Calculated properties

| formula | symmetry | functional | calculated density [g cm⁻³] | average nearest-neighbor distance ⟨d_NN⟩ [Å] | cell parameter a [Å] | average Pt-site bond length (6 nearest neighbors) [Å] |
|---|---|---|---|---|---|---|
| La2PtTiS6 | Fm-3m, No. 225 | PBEsol | 5.772 | 2.533 | 9.362 | 2.344 |